Calculated properties

We ran DFT-PBEsol on C15 Ir2Y [Fd-3m, #227] and found that its electron–phonon coupling constant times mean square phonon energy is 57 meV² and its electron-phonon-coupling-weighted log-average phonon energy is 11.7 meV.
When BaGe [Cmcm, #63] is calculated with DFT-PBEsol, the electron–phonon coupling constant times mean square phonon energy is 33 meV² and the electron-phonon-coupling-weighted log-average phonon energy is 9.6 meV.